Computed values

a-InGaZnO (In:Ga:Zn = 1:2:1), O atom (bonded to 1 In and 2 Ga; to 2 In and 2 Ga without the defect; 3.71 Å from the defect) at interstitial H (charge -1; as a hydroxyl; nearest metals Ga at 2.4 Å, Ga at 2.4 Å, In at 2.8 Å, Ga at 2.9 Å and Ga at 3.0 Å) by HSE06 on r2SCAN geometries (remark: such values missed their lab check; a learned potential made the glass; it may ionize in a larger cell; metals trap two of the electrons, and in HSE06 such forms are almost never as stable as charge +1; includes a lasting rearrangement of the glass) => ¹⁷O quadrupolar coupling constant C_Q 5.22 MHz
β-silicon nitride in P63/m, Hf(Si)-O(i) associate, total magnetic moment 0 μB for q = 0 and 1 μB for q = -1 by HISS (remark: a lower electronic state was found; one charge is never the lowest (negative U); such values missed their lab check) => E_rel (q = 0, from the q = -1 geometry) 3.17 eV, E_rel (q = -1, from the q = 0 geometry) 2.96 eV
O2(ads) → 2 O(ads) on the Rh(111) surface with a preadsorbed MeCp coverage of 1.9 nm⁻², 1.57 nm² surface supercell by rev-vdW-DF2 => TS bond distance of the cleaving O–O bond 1.65 angstrom, imaginary frequency of the transition state (magnitude, rigid slab) 393 cm-1, total net Bader charge of the adsorbed species in the TS geometry -0.97 e, zero-point energy contribution to the forward activation barrier -0.03 eV
hydroxylated (101) face of α-cristobalite SiO2 with 4.9 OH nm⁻² present as single silanols, band of the bend of CH bonded to two C and Ru (the 7th highest in wavenumber of 8 such; one mode per cell) at the reacting site after the step Ru(chd)(CO)3 → Ru(chd)(CO)2* + CO (chd = 1,3-cyclohexadiene), 1.6 nm² supercell by GGA-PBEsol (remark: such values missed their lab check in r2SCAN+rVV10; the product may have lower forms) => ν̃_harm 893 cm-1
reaction H2* + Cl* → HCl* + H* on Si-terminated Mo3Si(110) precovered with 8.9 Cl per nm², 1.35 nm² surface supercell by rev-vdW-DF2 (remark: this method missed its lab check on clean surfaces' barriers; the layer rearranges into a higher form than its reference, and a lower one may exist; the barrier may be too low, as DFT didn't follow the whole path) => transition-state energy relative to the separately adsorbed reactants 0.88 eV, reverse barrier referenced to the products adsorbed separately 1.38 eV
cleavage of the boron–nitrogen bond of B(OH)2-NHBH2, a cluster model of BN, by water in aqueous solution, neat H₂O, associative path, 3 added explicit H₂O by ωB97M-V/SMD//B3LYP-D4 (remark: this method missed its lab check; a structure keeps a stray imaginary mode) => ΔEel (separated reactants → INT1 adduct) -1.4 kJ/mol
cubic gallium phosphide, Si(Ga)-H(i) associate, defect charge +1, electron spin 1/2, point symmetry close to C_3v by r2SCAN on HSE06 geometries (remark: this charge is never the stable one) => net unpaired spin on all gallium atoms combined 0.10 electrons, net unpaired spin on all hydrogen atoms combined 0.14 electrons, net unpaired spin on all phosphorus atoms combined 0.54 electrons, net unpaired spin on all silicon atoms combined 0.22 electrons
the reaction Ni(Me-amd)2* → Ni(Me-amd)* + Me-amd* on Al/Ni-terminated NiAl(110) precovered with 5.5 C2H5 per nm², 1.64 nm² cell, Me-amd: N,N'-dimethylacetamidinate by RPBE//rev-vdW-DF2 (remark: the layer rearranges into a lower form than its reference; the barrier may be far too high, as the path may not begin at the reactant's lowest pose; counts from the reactant's rearranged layer; the top may be too high, as its layer is in a higher form than the reactant's; the search may have missed a lower arrangement of the layer; the barrier may be far too high, as the top wasn't joined to the reactant; getting through the layer probably has a higher barrier; no saddle, as the path falls straight to the products; the reactant is unbound in this method, so this means little) => peak energy of the proposed reaction pathway with respect to the adsorbed reactant 4.19 eV
O-covered ZrN(100) at a coverage of 14.3 O atoms/nm², starting from the clean surface, surface unit cell of 0.84 nm² by r2SCAN+rVV10 (remark: a rebuilt layer, which a real surface needn't reach; from a provisional projection; the slab may be too thin) => average ICOHP of the intact Zr–N back bonds before surface modification (lifted surface Zr bonded to 4 added O) -3.58 eV, average ICOHP of the intact Zr–N back bonds after modification for a lifted surface Zr atom bonded to 4 added O -3.78 eV
α-Al2O3(0001) hydroxylated to 15.3 bridging OH/nm², reaction O-H* + Al2Cl6 → O-Al2Cl5* + HCl (first ligand exchange), 1.37 nm² surface cell by HSE06-D3(BJ)//r2SCAN+rVV10 => theoretical energy gap of the unreacted thin slab including surface states 5.65 eV, highest occupied level of the slab relative to the vacuum level before the reaction -6.32 eV, vacuum-aligned lowest empty level of the slab before the surface reaction -0.67 eV, theoretical band gap of the thin slab at the transition state (surface states included) 6.26 eV
zinc-blende boron nitride, Co(B) defect, charge state 0, 2 unpaired spins by PBEsol (partly with r2SCAN force constants) + T-matrix and Boltzmann transport (remark: the same calculation in r2SCAN missed its lab check; leaves out scattering by the defect's spin or reorientation; rough, as it's largely extrapolated to long waves; rough, as its electronic state depends on the k-points; the force constants are rough; sensitive to a small gap between the defect's levels) => lattice thermal conductivity at 300 K for a defect concentration of 1 × 10²¹ cm⁻³ 94.9 W m-1 K-1
reaction Al(CH3)2Cl* → Al(CH3)Cl* + CH3* on Al-terminated RuAl(100) precovered with 2.5 Me-amd per nm², 1.61 nm² cell, Me-amd: N,N'-dimethylacetamidinate by optB88-vdW//rev-vdW-DF2 (remark: the same calculation in rev-vdW-DF2 missed its lab check on clean surfaces' barriers; the layer rearranges into a higher form than its reference, and a lower one may exist; the clean surface's cell may differ in width) => transition-state energy relative to that on the clean surface, both referenced to the gas phase 0.31 eV
rutile SnO2 in P42/mnm, Cd on Sn's site, net spin 1 μB at charge -1 and 0 μB at charge -2 by DD-r2SCAN (remark: from an extrapolated curve; such barriers missed their lab check, and real ones can be far lower) => classical hole capture barrier at charge -2 from the configuration coordinate diagram 0.52 eV
single Ti atom adsorbed on free-standing monolayer 2H-WSe2 under −2% biaxial strain by r2SCAN+rVV10 (remark: the same atoms are lower as another defect; not checked against measurements) => E_f^0 referenced to hcp titanium 3.34 eV
HCOOH(ads) → HCO(ads) + OH(ads) on I-covered Mo(321), initial I coverage 5.4 atoms nm⁻², 1.11 nm² surface supercell by harmonic transition-state theory on r2SCAN+rVV10//rev-vdW-DF2 (remark: the same calculation in rev-vdW-DF2 missed its lab check on clean surfaces' barriers; the layer rearranges into a higher form than its reference, and a lower one may exist; any barrier to entering the layer is left out) => base-10 logarithm of the reaction probability per incident gas molecule at 300 °C, if not blocked by the layer -1.1
HfSiO4 (hafnium silicate) in I41/amd, Ti(Hf) defect, charge +1, spin 1/2, about C1 symmetry, nucleus: Si with 4 O at 1.61 to 1.67 Å, 1.67 Å from the atom with the most spin by r2SCAN on HSE06 geometries => atomic spin population (Voronoi partitioning) -0.010 electrons
bilayer of BiTeCl (Cl-Bi-Te from the bottom) on BiTeCl (Te-Bi-Cl from the bottom) sliding from AbC AcB to AbC BaC stacking, stacking notation starts at the bottom, capitals mark anions by LDA (remark: not checked against measurements) => monolayer 2D elastic constant C11 32.0 N/m, monolayer 2D elastic constant C12 8.3 N/m
silicon in place of an tantalum atom in amorphous Ta40W35Si25, unweighted average over sites by RPBE on r2SCAN geometries (remark: not checked against measurements; a learned potential made the glass; some hops differ from the host atom's; only 2 sites gave a value; sites were chosen for an easy hop of the host's atom) => vacancy binding energy, Eb, with a neighbouring Ta vacancy (positive if attractive) -0.04 eV, excess activation energy of vacancy-mediated hopping over Ta's own (hop barrier difference less vacancy binding) -0.67 eV
a-InGaZnO (In:Ga:Zn = 5:1:3), Zn atom (bonded to 4 O at 1.92 to 2.04 Å) (the 3rd highest in coupling of 3 such), defect-free, melt-quenched sample 5 by LAK on r2SCAN geometries (remark: such values missed their lab check; a learned potential made the glass) => ⁶⁷Zn quadrupole coupling constant (C_Q) -21.1 MHz
polar orthorhombic (Pca21) HfO2 with Tm on 12.5% of the cation sites and compensating vacancies on 3.12% of the O sites, stress-free, one quasi-random Hf28Tm4O62 cell, uniform polarization reversal through the tetragonal structure by r2SCAN+rVV10 (remark: not checked against measurements) => ferroelectric switching barrier 39.3 meV per formula unit, E_reversed − E_initial (dopants fixed in place) 33.6 meV per formula unit, Psp (half the switching charge along c) 38.6 μC/cm2
GaN(0001), with three Cl for every four top Ga atoms, one impact of a neutral 35 eV Ar atom, incident along the normal, aimed at a point 0.1 Å from the highest atom, which is Cl, on a line that passes 0.13 Å from Cl 2.1 Å above the top and 0.40 Å from Ga at the top, slab at 0 K, depths below the host's highest atom, negative above it by r2SCAN molecular dynamics (remark: one trajectory, not a mean) => slab KE at t = 1 fs 0.00 eV, slab KE at t = 6 fs 0.00 eV, slab KE at t = 11 fs 0.01 eV, slab KE at t = 16.3 fs 0.52 eV, slab KE at t = 21.5 fs 6.93 eV, slab KE at t = 26.1 fs 16.83 eV
a-InGaZnO (In:Ga:Zn = 2:1:2), O atom (of a hydroxyl; neighbours Ga at 1.99 Å (which has 4 O), In at 2.25 Å (5 O), In at 2.30 Å (6 O); H at 1.025 Å; 1.02 Å from the defect) at interstitial H (charge -1; as a hydroxyl; nearest metals In at 2.6 Å, In at 2.7 Å, Ga at 2.7 Å, In at 2.8 Å and In at 3.0 Å) by r²SCAN (remark: not checked against measurements; a learned potential made the glass; it may ionize in a larger cell; metals trap two of the electrons, and in HSE06 such forms are almost never as stable as charge +1; includes a lasting rearrangement of the glass; without the cell's charged background, about 0.2 eV higher per unit of positive charge; with the core hole its sign may differ) => initial-state chemical shift of the O 1s binding energy from its mean in the defect-free film 0.77 eV, initial-state O 1s core-level binding energy shift relative to the same atom in the defect-free structure 0.75 eV
cubic gallium antimonide, V(Sb) defect, total magnetic moment 1 μB for q = 0 and 0 μB for q = -1 by DD-r2SCAN (remark: one charge is never the lowest (negative U); the same atoms are lower as another defect; one vibration describes it poorly; such values missed their lab check) => effective harmonic phonon energy of the q = 0 potential energy curve in the 0/-1 configuration coordinate diagram 7 meV, Huang–Rhys factor in charge state -1, starting from the geometry of charge state 0 47, effective harmonic phonon energy of the q = -1 potential energy curve in the 0/-1 configuration coordinate diagram 9 meV
VN (vanadium nitride) in P-6m2, vacancy-mediated Ga diffusion, replacing vanadium, with a vanadium-site vacancy as its partner by r²SCAN (remark: a structure wasn't relaxed in its final electronic state) => Bader charge on Ga at the saddle point 1.53 e, local magnetic moment on Ga in the transition state 0.02 Bohr magnetons, relaxation volume ΔV_rel at the transition state 3.3 Å^3, minimum Ga-N distance at the transition state 2.07 angstrom, minimum Ga-V distance at the transition state 2.64 angstrom
amorphous In-Zn oxide (In:Zn = 1:2), Zn atom (with a share of the trapped electrons; neighbours O at 1.98, 2.03 and 2.04 Å; nearest metal Zn at 2.35 Å; 2.24 Å from the defect) at interstitial H (charge -1; as a hydroxyl; nearest metals Zn at 2.2 Å, In at 2.5 Å, Zn at 2.5 Å, Zn at 2.6 Å and Zn at 2.7 Å) by LAK ΔSCF on r2SCAN geometries (remark: not checked against measurements; a learned potential made the glass; it may ionize in a larger cell; metals trap two of the electrons, and in HSE06 such forms are almost never as stable as charge +1; includes a lasting rearrangement of the glass; without the cell's charged background, about 0.2 eV higher per unit of positive charge) => Zn 2p core-level binding energy shift relative to the Zn average in the defect-free film -0.29 eV
Ni3Si (trinickel silicide) in Pm-3m, vacancy-mediated Mo diffusion, replacing nickel, with a nickel-site vacancy as its partner by PBEsol on r2SCAN geometries (remark: not checked against measurements; an upper bound; activation energies built on it missed their lab check) => Em (3D) 1.07 eV, maximum saddle-point energy of the dopant-moving jumps, with the lowest dopant–vacancy pair as zero 0.64 eV
reaction PtCl2(CO)2* + Si* → PtCl(CO)2* + SiCl* on Si-terminated PtSi(011) (axes b < a < c) precovered with 15.8 Si per nm², 1.58 nm² surface supercell by harmonic transition-state theory on optB88-vdW//rev-vdW-DF2 (remark: the same calculation in rev-vdW-DF2 missed its lab check on clean surfaces' barriers; the surface itself rearranges; an adsorbed state may be short-lived; the search may have missed a lower arrangement of the layer; a lower path, on which other bonds change too, may exist; the barrier may be too low, as DFT didn't follow the whole path; DFT didn't follow the whole path; may be too fast, as any rise to the separated fragments isn't counted; further bonds break past the saddle) => log10 k_fwd (s⁻¹ per site, unit coverages) at 200 °C 2.4, log10 k_fwd (s⁻¹ per site, unit coverages) at 300 °C 4.3, log10 k_fwd (s⁻¹ per site, unit coverages) at 400 °C 5.6
amorphous La2O3 on an amorphous HfO2 substrate, O atom (bonded to 4 La at 2.37 to 2.52 Å; 2.7 Å from the defect's centre; 3.1 Å into the amorphous La2O3 from the interface) at an O vacancy (charge +1; spin moment 1 μB; 3.5 Å into the amorphous La2O3 from the interface) in a stack by PBEsol ΔSCF on HSE06 geometries (remark: atoms' shifts narrowly missed their lab check; one small model of the interface) => O 1s ΔBE (initial-state part, ref. mean BE inside a-La2O3 without the defect) 0.30 eV, O 1s CLS, screening part (ref. mean line inside defect-free a-La2O3) -0.06 eV
single Ta atom on free-standing 1L 1H-MoS2 with one S vacancy in the upper face at ε = +6% (biaxial tension), transition-state structure for through-plane migration across the sheet by r2SCAN+rVV10 => z − z_mid, with z_mid the mid-plane of the sheet 1.22 angstrom, Bader charge of Ta 1.22 e, Hirshfeld moment on Ta 0.12 Bohr magnetons, total spin moment of the cell 1 Bohr magnetons, minimum Ta–S distance 2.35 angstrom, minimum Ta–Mo distance 2.56 angstrom
cubic boron arsenide, C(As)-H(i) associate, charge -1, C3v symmetry, local vibrational mode: the 4th highest of 7 found about its light atoms, mostly of atoms other than the defect's H and C, 2-fold degenerate, in a phonon gap by r²SCAN (remark: its lab check passed, but had no case like this; further local modes may be missing) => ν_harm 597 cm-1
non-crystalline In-Ga oxide of metal composition In:Ga = 1:1, nearest metal to an H on metal at an O vacancy holding one H (charge -1; with two electrons trapped on metals) by LAK on r2SCAN geometries (remark: such values missed their lab check; a learned potential made the glass; some sites may ionize in a larger cell; some sites aren't minima in HSE06; some sites include a lasting rearrangement of the glass; most sites are probably less stable than at charge +1) => average absolute value of e²qQ/h (C_Q) for ⁷¹Ga at 18 such sites occupied by gallium 20.0 MHz, lower end of the range of unsigned ⁷¹Ga quadrupole couplings C_Q at 18 such gallium sites 8.8 MHz, largest absolute ⁷¹Ga NQCC (C_Q) across 18 sites where that atom is Ga 33.8 MHz, 1σ spread of the ⁷¹Ga NQCC (C_Q, absolute value) across 18 Ga-occupied sites 7.9 MHz, average magnitude of ⁷¹Ga C_Q in GaO_3H_1 environments (14 sites) 20.8 MHz, average magnitude of ⁷¹Ga C_Q in GaO_4H_1 environments (4 sites) 17.1 MHz
single C atom inserted into amorphous TaN, single model cell, deepest site, distances to Ta of 2.10, 2.10, 2.11, 2.28, 2.34, 2.39 Å, excluding zero-point vibrations by PBEsol on rescaled r2SCAN geometries (remark: not checked against measurements; the glass itself settled at a site, which makes this unsure; a most stable site has a host atom moved to another place, and a lower one may have been missed; a learned potential made the glass) => solution energy per solute atom at the energetically preferred site, with respect to diamond -1.12 eV